Relaxed structures from a DFT study of these cases:
- N on Si's site with added H near the interface of SiO2 on Si(001) (model 2)
- N on Si's site near the interface of SiO2 on Si(001) (model 2)

They can include metastable forms and reference structures, such as a clean host or a free molecule. Learned potentials proposed many of the starting structures, and made any amorphous part.

A periodic cell (H7NO84Si166), relaxed in r2SCAN:
258
Lattice="12.1738 0 0 0 12.1738 0 0.0833 -0.0539 29.9199" pbc="T T T"
H 12.097 8.205 0.065
Si 9.034 6.92 0.173
Si 4.102 5.236 0.646
Si 7.015 10.719 0.575
O 7.823 7.888 0.677
Si 0.911 0.395 0.849
O 8.611 5.526 0.883
O 3.895 6.789 1.05
H 3.511 1.213 1.131
Si 10.049 2.983 1.111
Si 11.136 7.735 1.078
O 2.033 11.408 1.139
Si 4.898 1.737 1.218
Si 0.01 4.064 1.239
Si 10.891 11.62 1.279
O 2.992 9.085 1.875
Si 7.308 8.806 1.96
Si 6.137 0.038 2.228
Si 8.728 4.581 2.225
Si 1.128 2.314 2.324
Si 4.738 3.746 2.354
Si 3.544 7.634 2.407
Si 9.912 1.127 2.504
Si 12.044 6.055 2.455
Si 10.976 9.625 2.474
Si 2.507 10.545 2.45
Si 6.735 4.259 3.533
Si 5.579 7.98 3.524
Si 9.023 9.163 3.639
Si 4.345 11.475 3.626
Si 7.921 0.639 3.654
Si 2.965 2.991 3.683
Si 1.794 6.659 3.693
Si 10.266 5.449 3.819
Si 0.632 10.198 3.826
Si 11.64 1.792 3.896
Si 6.13 6.105 4.909
Si 3.683 1.147 4.984
Si 7.308 2.463 4.998
Si 2.394 4.825 5.05
Si 4.939 9.697 5.035
Si 8.49 10.971 5.037
Si 9.641 7.33 5.062
Si 0.054 12.082 5.139
Si 10.966 3.644 5.163
Si 1.23 8.409 5.17
Si 4.292 5.457 6.319
Si 1.905 0.538 6.428
Si 5.493 1.806 6.363
Si 9.112 3.017 6.437
Si 7.86 6.68 6.42
Si 11.513 7.868 6.442
Si 3.104 9.072 6.422
Si 6.71 10.331 6.429
Si 10.343 11.517 6.417
Si 0.621 4.25 6.484
Si 4.889 3.636 7.728
Si 6.101 -0.014 7.758
Si 9.749 1.176 7.773
Si 1.266 2.38 7.772
Si 8.504 4.852 7.782
Si 12.155 6.065 7.822
Si 3.693 7.249 7.762
Si 7.295 8.502 7.798
Si 10.958 9.709 7.796
Si 2.487 10.899 7.8
Si 7.932 0.56 9.123
Si 11.608 1.757 9.121
Si 3.081 3.01 9.127
Si 6.691 4.23 9.144
Si 1.844 6.683 9.13
Si 9.141 9.094 9.146
Si 4.303 11.535 9.149
Si 10.334 5.435 9.162
Si 5.479 7.884 9.161
Si 0.627 10.315 9.155
Si 3.669 1.171 10.509
Si 7.295 2.367 10.475
Si 10.986 3.578 10.464
Si 2.476 4.852 10.47
Si 6.115 6.071 10.518
Si 9.772 7.289 10.51
Si 1.244 8.496 10.523
Si 4.883 9.717 10.527
Si 8.544 10.922 10.502
Si 12.189 12.13 10.549
Si 9.152 2.932 11.787
Si 0.646 4.226 11.798
Si 1.868 0.534 11.911
Si 5.487 1.764 11.875
Si 4.286 5.461 11.868
Si 7.953 6.718 11.864
Si 11.592 7.885 11.897
Si 3.057 9.114 11.899
Si 6.728 10.332 11.86
Si 10.345 11.507 11.916
Si 8.63 4.812 13.048
Si 1.28 2.431 13.166
Si 4.93 3.623 13.202
Si 0.096 6.037 13.191
Si 3.734 7.305 13.239
Si 9.65 1.151 13.265
Si 7.395 8.579 13.255
Si 10.989 9.695 13.316
Si 6.024 12.087 13.257
Si 2.405 10.864 13.354
Si 11.598 1.758 14.437
Si 6.842 4.293 14.418
Si 10.407 5.375 14.455
Si 3.109 3.007 14.562
Si 1.911 6.668 14.568
Si 5.583 7.958 14.585
Si 7.743 0.579 14.687
Si 9.182 9.167 14.732
Si 4.266 11.378 14.704
Si 0.578 10.244 14.791
Si 6.616 6.206 15.749
Si 11.024 3.534 15.812
Si 9.613 7.098 15.837
Si 3.49 1.07 15.852
Si 7.263 2.591 15.927
Si 2.679 4.901 15.911
Si 12.034 0.038 15.956
Si 1.171 8.309 16.129
Si 4.843 9.549 16.182
Si 8.436 11.004 16.159
O 8.099 6.623 16.365
O 5.96 2.832 16.935
Si 0.735 4.279 16.989
O 5.663 5.884 17.007
Si 9.295 2.58 17.129
Si 10.029 0.282 17.203
Si 1.677 0.627 17.276
Si 11.565 7.083 17.268
Si 3.213 8.22 17.416
Si 4.691 2.018 17.563
O 0.076 5.646 17.636
Si 4.13 5.947 17.593
Si 6.672 10.183 17.587
H 2.131 11.618 18.066
O 3.509 2.884 18.331
Si 1.847 2.736 18.39
O 8.976 3.264 18.607
O 5.399 1.074 18.666
O 10.69 10.023 18.671
O 11.162 7.501 18.785
O 3.011 8.647 19.014
Si 5.878 11.783 19.125
N 4.23 5.576 19.216
Si 10.68 11.551 19.228
Si 7.226 8.732 19.478
Si 10.39 8.686 19.52
O 6.386 7.336 19.608
O 8.813 8.377 19.598
O 4.567 11.107 19.81
O 12.158 11.908 19.826
O 1.288 3.007 19.912
Si 9.225 3.18 20.19
Si 5.109 6.522 20.186
O 7.024 12.042 20.242
O 10.82 3.271 20.418
O 9.623 11.587 20.472
Si 2.912 8.377 20.607
H 6.87 9.508 20.688
O 8.681 1.822 20.842
O 2.398 0.118 20.883
O 8.361 4.362 20.947
Si 8.36 0.254 21.042
Si 0.12 2.977 21.03
O 1.458 7.788 20.996
O 11.102 8.885 20.954
O 4.187 7.48 21.143
Si 3.617 11.23 21.102
Si 0.798 0.097 21.187
O 2.988 9.781 21.396
O 0.226 1.515 21.713
O 6.12 5.674 21.714
Si 12.21 8.006 21.74
O 11.561 6.536 21.876
O 0.321 4.063 22.193
Si 7.361 4.549 22.191
O 0.571 11.2 22.349
O 4.567 11.619 22.344
H 8.176 -0.029 22.465
H 5.774 6.13 22.506
O 6.633 3.179 22.639
Si 11.958 5.388 22.922
O 0.192 8.763 23.171
O 8.097 5.153 23.505
Si 12.192 10.323 23.566
O 4.888 1.548 23.779
O 0.99 5.948 23.82
O 10.645 10.753 23.794
Si 4.56 -0.025 23.856
O 10.69 5.177 23.88
Si 6.078 2.572 24.055
Si 9.313 4.745 24.545
O 3.096 11.915 24.486
O 9.417 3.138 24.694
O 5.473 6.393 24.844
O 8.158 10.594 24.794
O 5.667 11.426 24.77
O 7.239 1.805 24.889
O 5.479 3.811 24.882
O 3.149 5.186 24.942
O 0.877 10.599 24.922
O 6.231 8.885 24.954
Si 9.674 11.071 25.043
Si 1.579 5.434 25.214
O 9.592 0.511 25.256
Si 4.666 5.086 25.404
Si 6.69 10.369 25.406
Si 8.759 1.882 25.465
O 0.88 4.008 25.603
Si 2.315 11.003 25.554
Si 5.933 7.589 25.851
O 3.193 9.7 25.941
O 9.112 5.469 25.981
O 10.27 10.159 26.235
O 1.317 6.617 26.285
O 2.864 2.548 26.448
Si 1.32 2.933 26.746
O 7.257 7.182 26.677
O 0.403 1.573 26.838
O 4.744 7.869 26.904
O 2.122 11.798 26.947
O 8.753 2.228 27.038
O 4.723 5.112 27.015
O 6.684 10.457 27.038
H 3.528 2.483 27.143
Si 8.203 5.994 27.226
Si 3.663 8.986 27.327
O 11.99 8.501 27.515
Si 11.093 9.87 27.585
Si 0.845 0.253 27.706
O 7.27 4.751 27.704
Si 1.061 7.431 27.661
O 11.96 11.217 27.858
O 5.388 2.865 28.038
O 2.382 8.303 28.034
O 1.135 3.704 28.137
Si 5.728 4.458 28.088
O 5.512 0.252 28.266
O 4.407 10.022 28.336
Si 5.829 10.823 28.398
O 9.241 0.14 28.514
O 9.069 6.579 28.472
Si 8.851 1.713 28.554
O 0.856 6.269 28.787
O 9.971 9.777 28.774
Si 5.838 1.648 29.034
O 1.21 0.764 29.199
O 7.426 1.835 29.298
Si 1.278 4.771 29.321
O 9.863 2.627 29.417
O 5.444 5.102 29.533
Si 9.366 11.082 29.606
O 2.851 4.726 29.763

A periodic cell (H7NO84Si166), relaxed in r2SCAN:
258
Lattice="12.1738 0 0 0 12.1738 0 0.0833 -0.0539 29.9199" pbc="T T T"
H 12.115 8.192 0.054
Si 9.043 6.93 0.181
Si 7.016 10.731 0.558
Si 4.11 5.261 0.655
O 7.839 7.914 0.672
Si 0.933 0.4 0.817
O 8.604 5.555 0.916
Si 10.043 2.996 1.087
O 3.935 6.818 1.062
Si 11.148 7.747 1.073
O 2.052 11.424 1.147
H 3.527 1.228 1.159
Si 4.916 1.753 1.225
Si 0.004 4.081 1.218
Si 10.907 11.634 1.26
O 3.008 9.107 1.885
Si 7.322 8.83 1.954
Si 6.153 0.05 2.225
Si 8.736 4.59 2.235
Si 1.137 2.333 2.292
Si 4.75 3.766 2.355
Si 3.564 7.657 2.415
Si 9.927 1.144 2.486
Si 12.054 6.067 2.45
Si 10.997 9.644 2.463
Si 2.523 10.566 2.458
Si 6.744 4.28 3.539
Si 5.596 8.011 3.53
Si 7.939 0.66 3.644
Si 9.042 9.186 3.629
Si 4.361 11.501 3.628
Si 2.967 3.014 3.67
Si 1.805 6.681 3.689
Si 10.28 5.463 3.821
Si 0.643 10.221 3.826
Si 11.656 1.815 3.874
Si 6.146 6.135 4.908
Si 3.691 1.177 4.977
Si 7.322 2.484 4.994
Si 2.406 4.849 5.043
Si 4.952 9.728 5.041
Si 8.508 10.995 5.028
Si 9.658 7.354 5.055
Si 0.067 12.113 5.129
Si 10.986 3.66 5.159
Si 1.241 8.434 5.169
Si 4.304 5.492 6.309
Si 1.913 0.574 6.424
Si 5.501 1.84 6.355
Si 9.126 3.041 6.431
Si 7.876 6.716 6.418
Si 11.524 7.895 6.444
Si 3.11 9.11 6.425
Si 6.726 10.368 6.425
Si 10.357 11.55 6.408
Si 0.635 4.282 6.483
Si 4.907 3.676 7.718
Si 6.11 0.024 7.752
Si 9.753 1.2 7.771
Si 1.277 2.415 7.773
Si 8.526 4.885 7.772
Si 12.171 6.095 7.828
Si 3.704 7.284 7.753
Si 7.314 8.544 7.795
Si 10.973 9.747 7.788
Si 2.493 10.943 7.806
Si 7.931 0.596 9.127
Si 11.607 1.799 9.113
Si 3.099 3.058 9.117
Si 6.713 4.271 9.131
Si 1.864 6.725 9.132
Si 5.489 7.927 9.146
Si 9.157 9.151 9.144
Si 4.317 11.581 9.149
Si 10.342 5.477 9.164
Si 0.631 10.357 9.159
Si 12.17 0.004 10.544
Si 3.693 1.23 10.502
Si 7.317 2.415 10.474
Si 10.985 3.614 10.465
Si 2.498 4.893 10.471
Si 6.146 6.121 10.493
Si 9.8 7.352 10.498
Si 1.275 8.544 10.527
Si 4.885 9.753 10.52
Si 8.526 10.963 10.521
Si 9.151 2.994 11.815
Si 0.646 4.281 11.781
Si 4.331 5.507 11.848
Si 7.971 6.806 11.837
Si 1.874 0.579 11.863
Si 5.52 1.818 11.882
Si 11.618 7.952 11.888
Si 3.085 9.158 11.92
Si 6.713 10.327 11.883
Si 10.307 11.59 11.93
Si 8.665 4.927 13.018
Si 1.258 2.455 13.113
Si 4.975 3.687 13.208
Si 0.122 6.097 13.18
Si 3.797 7.329 13.238
Si 5.978 12.102 13.24
Si 9.621 1.237 13.342
Si 7.364 8.582 13.318
Si 10.988 9.779 13.283
Si 2.41 10.948 13.329
Si 6.882 4.498 14.4
Si 10.415 5.492 14.445
Si 11.618 1.832 14.472
Si 3.095 3.053 14.47
Si 1.951 6.745 14.523
Si 7.707 0.416 14.709
Si 5.56 7.973 14.708
Si 9.207 9.207 14.701
Si 0.571 10.373 14.726
Si 4.237 11.449 14.73
Si 11.089 3.673 15.774
Si 2.592 4.886 15.816
Si 3.54 1.228 15.868
O 6.868 1.524 15.854
Si 9.64 7.196 15.862
Si 12.13 0.151 16.017
Si 6.626 6.277 15.968
Si 1.257 8.469 15.956
Si 7.428 3.16 16.183
Si 4.759 9.602 16.209
Si 8.513 10.977 16.207
O 8.158 6.702 16.482
O 3.855 5.12 16.862
Si 5.474 1.769 16.997
Si 0.67 4.502 17.042
Si 11.675 7.373 17.115
Si 9.516 2.761 17.239
N 6.011 3.385 17.204
Si 10.087 0.356 17.254
Si 1.74 0.937 17.352
Si 5.346 4.968 17.499
Si 6.742 10.023 17.536
O 0.065 5.919 17.622
Si 2.734 9.425 17.6
H 2.169 12.005 18.246
O 5.826 0.906 18.293
O 11.49 8.161 18.518
Si 1.458 2.965 18.57
O 9.483 3.504 18.724
O 2.963 8.221 18.772
Si 5.993 11.635 19.029
H 2.827 3.306 19.055
O 5.224 5.189 19.113
O 9.997 10.197 19.105
O 8.936 7.883 19.292
Si 7.437 8.572 19.36
Si 10.504 11.7 19.41
Si 10.34 8.676 19.494
O 6.325 7.432 19.632
O 4.55 11.261 19.646
O 0.466 2.875 19.862
O 12.068 11.761 19.87
O 8 2.005 20.285
Si 9.069 3.211 20.264
Si 5.403 6.288 20.304
O 7.004 11.814 20.28
Si 2.916 8.093 20.38
H 7.455 9.434 20.558
O 9.625 0.01 20.686
O 3.979 6.914 20.776
O 2.361 12.003 20.843
O 1.424 7.792 20.938
Si 8.125 0.548 20.984
O 8.371 4.463 21.006
O 10.99 8.655 20.961
Si 3.674 11.048 20.981
O 10.362 2.747 21.109
O 3.331 9.482 21.107
Si 0.786 12.032 21.209
Si 11.963 2.676 21.3
O 6.131 5.629 21.609
Si 12.178 7.84 21.706
O 11.652 6.312 21.763
O 0.31 1.256 21.87
Si 7.281 4.649 22.203
O 0.591 10.866 22.28
O 4.548 11.454 22.274
H 7.926 0.564 22.434
O 0.167 3.815 22.363
O 6.637 3.218 22.653
Si 11.923 5.256 22.943
O 0.073 8.541 23.182
O 8.046 5.2 23.538
O 4.926 1.458 23.639
Si 12.165 10.117 23.561
O 0.998 5.827 23.769
O 10.657 10.672 23.789
Si 4.556 12.067 23.761
O 10.646 5.244 23.909
Si 6.056 2.538 24.012
O 3.084 11.85 24.401
Si 9.262 4.765 24.541
O 9.385 3.15 24.665
O 5.651 11.367 24.708
O 8.151 10.581 24.767
O 7.215 1.781 24.873
O 5.383 3.706 24.891
O 5.532 6.322 24.913
O 0.904 10.43 24.872
O 3.151 5.199 24.956
O 6.244 8.842 24.973
Si 9.668 11.058 25.011
O 9.589 0.506 25.18
Si 1.578 5.41 25.198
Si 8.744 1.874 25.419
Si 4.668 5.043 25.406
Si 6.683 10.341 25.38
Si 2.323 10.934 25.486
O 0.889 3.992 25.635
Si 5.953 7.549 25.877
O 3.245 9.673 25.907
O 9.097 5.45 26.005
O 1.272 6.629 26.221
O 10.25 10.18 26.237
O 2.869 2.458 26.45
O 7.273 7.196 26.739
O 0.404 1.56 26.838
Si 1.345 2.904 26.755
O 4.752 7.834 26.923
O 2.092 11.748 26.861
O 8.758 2.199 27.001
O 4.688 5.057 27.025
O 6.669 10.477 27.013
H 3.579 2.548 27.095
Si 8.204 5.983 27.249
Si 3.672 8.961 27.306
O 11.967 8.493 27.495
Si 1.042 7.426 27.61
Si 11.082 9.868 27.574
Si 0.859 0.223 27.671
O 7.26 4.742 27.72
O 11.962 11.203 27.857
O 2.365 8.296 27.986
O 5.378 2.853 28.052
Si 5.717 4.447 28.093
O 1.205 3.667 28.157
O 5.478 0.241 28.279
O 4.401 10.001 28.326
Si 5.815 10.816 28.377
O 9.265 0.14 28.503
Si 8.853 1.707 28.523
O 9.088 6.552 28.493
O 0.848 6.255 28.732
O 9.97 9.772 28.774
Si 5.834 1.634 29.033
O 1.261 0.722 29.162
O 7.427 1.805 29.271
Si 1.285 4.779 29.305
O 9.844 2.641 29.396
O 5.44 5.103 29.536
Si 9.372 11.086 29.596
O 2.84 4.775 29.8

A periodic cell (H7NO84Si166, charge +2), relaxed in HSE06:
258
Lattice="12.1738 0 0 0 12.1738 0 0.0833 -0.0539 29.9199" pbc="T T T"
H 12.1 8.181 0.075
Si 9.024 6.93 0.204
Si 7.024 10.741 0.566
Si 4.109 5.272 0.673
O 7.828 7.916 0.702
Si 0.935 0.404 0.84
O 8.595 5.562 0.95
Si 10.038 3.003 1.104
O 3.957 6.823 1.099
Si 11.131 7.746 1.092
H 3.53 1.229 1.208
Si 4.92 1.755 1.248
Si 12.168 4.088 1.235
O 2.054 11.437 1.183
Si 10.912 11.638 1.287
O 3.006 9.11 1.918
Si 7.318 8.844 1.968
Si 6.161 0.053 2.238
Si 1.133 2.343 2.304
Si 8.736 4.592 2.257
Si 4.754 3.771 2.369
Si 3.566 7.664 2.437
Si 9.93 1.149 2.505
Si 12.044 6.07 2.47
Si 10.996 9.645 2.481
Si 2.525 10.57 2.48
Si 5.599 8.022 3.549
Si 6.743 4.281 3.555
Si 9.04 9.194 3.643
Si 4.369 11.506 3.639
Si 7.941 0.664 3.658
Si 2.967 3.018 3.674
Si 1.799 6.683 3.7
Si 10.278 5.465 3.84
Si 0.641 10.222 3.842
Si 11.659 1.822 3.886
Si 6.146 6.139 4.915
Si 3.692 1.181 4.98
Si 7.32 2.486 5.005
Si 2.403 4.849 5.048
Si 8.51 11.002 5.04
Si 9.654 7.36 5.063
Si 4.952 9.734 5.053
Si 0.065 12.116 5.136
Si 10.984 3.662 5.171
Si 1.239 8.433 5.179
Si 4.302 5.493 6.309
Si 1.914 0.576 6.424
Si 5.499 1.842 6.36
Si 9.124 3.042 6.439
Si 7.874 6.718 6.423
Si 11.52 7.896 6.446
Si 3.109 9.112 6.428
Si 6.728 10.372 6.431
Si 10.358 11.556 6.415
Si 0.632 4.284 6.49
Si 4.904 3.679 7.717
Si 3.702 7.282 7.749
Si 6.11 0.027 7.751
Si 9.756 1.206 7.778
Si 1.276 2.415 7.771
Si 8.522 4.887 7.773
Si 12.162 6.098 7.829
Si 7.312 8.545 7.794
Si 10.972 9.749 7.787
Si 2.491 10.944 7.804
Si 7.931 0.595 9.124
Si 11.611 1.804 9.117
Si 3.096 3.057 9.113
Si 6.709 4.27 9.128
Si 1.86 6.723 9.122
Si 5.487 7.923 9.139
Si 9.155 9.151 9.137
Si 4.317 11.58 9.142
Si 10.334 5.478 9.167
Si 0.628 10.36 9.153
Si 12.166 0.001 10.541
Si 3.691 1.226 10.492
Si 7.315 2.413 10.463
Si 10.985 3.621 10.468
Si 2.492 4.894 10.461
Si 6.143 6.12 10.488
Si 9.786 7.355 10.496
Si 1.266 8.54 10.51
Si 4.889 9.75 10.506
Si 8.527 10.96 10.512
Si 9.148 2.988 11.801
Si 0.652 4.283 11.783
Si 4.327 5.492 11.834
Si 7.961 6.799 11.839
Si 1.871 0.582 11.851
Si 5.516 1.818 11.864
Si 11.612 7.951 11.872
Si 3.081 9.155 11.888
Si 6.715 10.323 11.869
Si 10.302 11.591 11.925
Si 8.663 4.917 13.002
Si 1.256 2.451 13.106
Si 4.974 3.678 13.194
Si 0.098 6.103 13.175
Si 3.789 7.333 13.203
Si 5.995 12.104 13.214
Si 9.612 1.235 13.329
Si 7.376 8.591 13.316
Si 10.969 9.765 13.267
Si 2.406 10.931 13.298
Si 11.61 1.823 14.446
Si 6.88 4.486 14.38
Si 10.407 5.464 14.441
Si 3.099 3.038 14.454
Si 1.972 6.705 14.498
Si 7.706 0.417 14.698
Si 5.56 7.916 14.673
Si 9.213 9.194 14.717
Si 0.553 10.406 14.689
Si 4.226 11.48 14.679
O 6.855 1.513 15.847
Si 11.079 3.643 15.766
Si 2.598 4.86 15.811
Si 3.53 1.218 15.864
Si 9.619 7.157 15.851
Si 1.091 8.418 15.894
Si 12.097 0.149 15.997
Si 6.626 6.244 15.958
Si 4.945 9.671 16.143
Si 7.415 3.146 16.162
Si 8.531 10.985 16.192
O 8.142 6.692 16.478
O 3.849 5.165 16.854
Si 5.469 1.76 16.984
Si 0.686 4.414 17.023
Si 9.495 2.751 17.228
N 5.99 3.377 17.171
Si 11.608 7.251 17.17
Si 2.972 8.859 17.221
Si 10.075 0.357 17.255
Si 1.733 0.831 17.333
Si 5.342 4.953 17.483
O 0.094 5.834 17.623
Si 6.813 10.061 17.595
H 2.168 11.832 18.145
O 5.808 0.912 18.288
Si 1.497 2.871 18.574
O 11.479 8.041 18.562
O 9.439 3.499 18.698
O 2.939 8.408 18.748
H 2.893 3.189 18.985
O 10.089 10.168 19.026
O 5.227 5.18 19.089
Si 5.971 11.663 19.055
O 8.938 7.903 19.344
Si 7.442 8.57 19.404
Si 10.506 11.684 19.4
Si 10.36 8.663 19.518
O 6.32 7.428 19.576
O 4.51 11.255 19.605
O 0.541 2.91 19.878
O 12.061 11.803 19.866
O 8.02 1.975 20.276
Si 9.066 3.198 20.251
Si 5.42 6.28 20.273
O 6.952 11.825 20.317
Si 2.92 8.139 20.396
H 7.406 9.43 20.601
O 3.974 6.939 20.657
O 9.581 12.1 20.654
O 2.342 11.999 20.8
O 1.426 7.834 20.885
Si 8.118 0.531 20.998
O 10.392 2.726 21.03
O 8.369 4.441 20.999
O 11.015 8.689 20.973
Si 3.671 11.085 20.981
O 3.36 9.506 21.102
Si 0.777 12.057 21.215
Si 11.98 2.704 21.294
O 6.143 5.645 21.575
Si 12.199 7.87 21.722
O 11.688 6.346 21.772
O 0.331 1.289 21.863
Si 7.282 4.65 22.201
O 0.579 10.898 22.278
O 4.537 11.504 22.255
H 7.95 0.556 22.448
O 0.129 3.849 22.354
O 6.615 3.235 22.637
Si 11.914 5.285 22.964
O 0.128 8.578 23.176
O 8.046 5.202 23.525
O 4.941 1.47 23.637
Si 12.18 10.15 23.579
O 0.992 5.831 23.791
O 10.668 10.676 23.805
Si 4.575 12.084 23.767
O 10.622 5.287 23.9
Si 6.054 2.563 24.015
O 3.114 11.856 24.41
Si 9.254 4.788 24.554
O 9.397 3.177 24.682
O 5.687 11.362 24.662
O 8.169 10.577 24.791
O 7.227 1.825 24.862
O 5.367 3.731 24.871
O 5.522 6.338 24.915
O 0.93 10.467 24.867
O 3.141 5.223 24.97
O 6.255 8.846 24.982
Si 9.679 11.073 25.029
O 9.584 0.524 25.16
Si 1.57 5.422 25.226
Si 8.753 1.895 25.426
Si 4.659 5.06 25.412
Si 6.694 10.343 25.386
Si 2.34 10.963 25.507
O 0.882 4.007 25.66
Si 5.947 7.557 25.887
O 3.246 9.7 25.937
O 9.075 5.473 26.009
O 1.253 6.642 26.237
O 10.277 10.217 26.256
O 2.86 2.482 26.455
Si 1.341 2.922 26.78
O 7.258 7.2 26.756
O 0.4 1.583 26.88
O 4.743 7.845 26.92
O 2.093 11.789 26.864
O 8.765 2.192 27.01
O 4.694 5.06 27.026
O 6.647 10.504 27.011
H 3.562 2.534 27.109
Si 8.189 5.991 27.268
Si 3.672 8.968 27.325
O 11.971 8.512 27.515
Si 1.038 7.439 27.628
Si 11.095 9.888 27.597
Si 0.865 0.242 27.696
O 7.25 4.747 27.733
O 11.983 11.213 27.884
O 2.365 8.3 27.994
O 5.365 2.858 28.073
Si 5.709 4.449 28.104
O 1.224 3.69 28.179
O 5.453 0.243 28.306
O 4.409 9.992 28.352
Si 5.808 10.825 28.388
O 9.278 0.156 28.535
Si 8.848 1.714 28.537
O 9.066 6.553 28.518
O 0.844 6.271 28.751
O 9.98 9.793 28.79
Si 5.823 1.636 29.045
O 1.269 0.727 29.191
O 7.415 1.796 29.268
Si 1.279 4.799 29.325
O 9.82 2.655 29.421
O 5.421 5.105 29.541
Si 9.381 11.099 29.616
O 2.818 4.801 29.858
